Computed values

compound  system  theory  remark  electrostatic potential step (vacuum above minus below) [mV]
antiparallel bilayer of GaSe-type AlSe on SnS2 midway between AbC AccA and AbC BaaB stacking  stacking order: bottom → top, anions: uppercase, in-plane lattices: strained to match  rev-vdW-DF2  not checked against measurements  121.9